{"compound": "α-bismuth niobate", "method": "r²SCAN", "electronic part of the relative permittivity at the r²SCAN level": 5.54}